rev-vdW-DF2 gives the band of the symmetric Mo-O stretch of O bonded to Mo (one mode per cell) at the reacting site after the step N-H* + MoO2Cl2 → N-MoO2Cl* + HCl on TiN(111) terminated with a complete NH layer continuing the N sublattice (cell area 0.9 nm²) (remark: an idealized termination; the product may have lower forms) a mean length of the bonds involved in the stretch of 1.723 Å.
DFT-PBEsol gives the band of the W-O stretch of O bonded to Hf and W (one mode per cell) at the reacting site after the step HfCl4 → HfCl3* + Cl* on bare monoclinic WO3(001) (1.1 nm² cell) (remark: the product may have lower forms) a mean length of the bonds involved in the stretch of 1.813 Å.
DFT-PBEsol gives the band of the antisymmetric Mo-O stretch of O bonded to Mo (one mode per cell) at the reacting site before the step O-MoO2Cl* + H2O → O-MoO2(OH)* + HCl (earlier: MoO2Cl2 binds at O-H and loses Cl as HCl) on amorphous InGaZnO4 surface carrying 6.9 × 10¹⁴ OH/cm² (cell area 1.2 nm²) (remark: one small patch, and a learned potential made the glass) a mean length of the bonds involved in the stretch of 1.715 Å.
HSE06-D3(BJ) gives the band of the O-H stretch of weakly hydrogen-bonded OH bonded to Hf and Si (one mode per cell) at the reacting site before the step (O)2HfCl2* + H2O → (O)2HfCl(OH)* + HCl (earlier: HfCl4 binds at O-H and loses Cl as HCl, then the grafted group loses Cl as HCl to another O-H) on amorphous SiO2 with 4.1 OH per nm² (1.5 nm² cell) (remark: one small patch, and a learned potential made the glass) a mean length of the bonds involved in the stretch of 0.967 Å.
rev-vdW-DF2 predicts that the band of the Ge-H stretch of GeH bonded to three Ge (5 modes per cell) at the reacting site before the step Ge-H* + SiMe3(NMe2) → Ge-SiMe3* + HNMe2 on fully H-covered Ge(111) surface (one terminal H per first-layer Ge) (cell area 1.2 nm²) has a mean length of the bonds involved in the stretch of 1.560 Å.
rev-vdW-DF2 gives the band of the N-C stretch of CH2 bonded to C and N (mixed with the N-C stretch of CH3 bonded to N; the highest in wavenumber of 4 such; one mode per cell) at the reacting site after the step Hf(NEtMe)4 → Hf(NEtMe)3* + NEtMe* on bare β-Si3N4(0001) (1.5 nm² cell) (remark: the product may have lower forms) a mean length of the bonds involved in the stretch of 1.454 Å.
rev-vdW-DF2 predicts that the band of the O-H stretch of weakly hydrogen-bonded OH bonded to two Al (the lower in wavenumber of 2 such; one mode per cell) at the reacting site after the step O-SiMe3* + Al2Me6 → O-Al2Me5* + SiMe4 (earlier: SiMe3(NMe2) binds at O-H and loses NMe2 as HNMe2) on (0001)-oriented α-Al2O3 with a hydroxylated surface (15.3 bridging OH sites/nm²) (cell area 1.4 nm²) (remark: the product may have lower forms) has a mean length of the bonds involved in the stretch of 0.971 Å.
rev-vdW-DF2 predicts that the band of the Hf-O stretch of O bonded to Hf and Zr (one mode per cell) at the reacting site before the step O-HfCl3* + H2O → O-HfCl2(OH)* + HCl (earlier: HfCl4 binds at O-H and loses Cl as HCl) on hydroxylated (-111) surface of monoclinic ZrO2 with 4.5 bridging OH groups per nm² (cell area 1.3 nm²) has a mean length of the bonds involved in the stretch of 1.903 Å.
DFT-PBEsol predicts that the band of the O-H stretch of OH bonded to three La (the lower in wavenumber of 2 such; one mode per cell) at the reacting site before the step O-H* + O-HfCl3* → (O)2HfCl2* + HCl (earlier: HfCl4 binds at O-H and loses Cl as HCl) on hydroxylated hexagonal La2O3(0001) at a coverage of 10.0 OH per nm² (cell area 1.2 nm²) (remark: one of several forms of this termination) has a mean length of the bonds involved in the stretch of 0.974 Å.
DFT-PBEsol predicts that the band of the antisymmetric Ge-H stretch of GeH3 bonded to Si (one mode per cell) at the reacting site after the step GeH4(g) → GeH3* + H* (at the two atoms of one dimer (bare Si and bare Sn)) on bare silicon (001) surface with a 2×1 reconstruction (cell area 2.4 nm²) (remark: the product may have lower forms) has a mean length of the bonds involved in the stretch of 1.536 Å.
r2SCAN+rVV10 gives the band of the symmetric Si-H stretch of SiH3 bonded to Si (2 modes per cell) at the reacting site after the step Si2H6(g) → SiH3* + SiH3* (at the two atoms of one dimer (bare Si and bare Si)) on otherwise H-covered Si0.75Ge0.25(001)-2×1 (2.4 nm² cell) (remark: the product may have lower forms) a mean length of the bonds involved in the stretch of 1.486 Å and a Cartesian IFC between the bonded atoms in the bond direction of 16.5 eV/Å².
rev-vdW-DF2 predicts that the band of the symmetric N-H stretch of NH2 bonded to two Ru (one mode per cell) at the reacting site before the step NH2* → NH* + H* (earlier: NH2 is adsorbed alone) on pristine Ru(0001) slab (cell area 1.0 nm²) has a mean length of the bonds involved in the stretch of 1.027 Å.
rev-vdW-DF2 gives the band of the C-C stretch of CH bonded to two C and Ru (the lower in wavenumber of 2 such; one mode per cell) at the reacting site after the step RuCp2 → Ru(C5H5)* + C5H5* on pristine Cu(111) slab (cell area 0.9 nm²) (remark: the product may have lower forms) a mean length of the bonds involved in the stretch of 1.437 Å.
DFT-PBEsol gives the band of the Hf-O stretch of OH bonded to two Hf (mixed with the Hf-F stretch of F bonded to Hf and W; the higher in wavenumber of 2 such; one mode per cell) at the reacting site after the step O-H* + WF6 → O-WF5* + HF on hydroxylated m-HfO2(-111) with 2.3 terminal and 2.3 bridging OH groups per nm² (cell area 1.3 nm²) (remark: other bonds also changed, which the equation doesn't show; the product may have lower forms) a mean length of the bonds involved in the stretch of 2.084 Å.
rev-vdW-DF2 predicts that the band of the antisymmetric Ga-N stretch of N bonded to three Ga and Hf (mixed with the symmetric Hf-N stretch of N bonded to three Ga and Hf; the highest in wavenumber of 3 such; one mode per cell) at the reacting site after the step HfCl4 → HfCl3* + Cl* on GaN(10-10) (bare) (cell area 1.0 nm²) (remark: the product may have lower forms) has a mean length of the bonds involved in the stretch of 2.001 Å.
rev-vdW-DF2 predicts that the band of the antisymmetric C-H stretch of CH3 bonded to O (2 modes per cell) at the reacting site before the step OMe* → O* + CH3* (earlier: OMe is adsorbed alone) on pristine Mo(110) slab (cell area 1.1 nm²) has a mean length of the bonds involved in the stretch of 1.101 Å.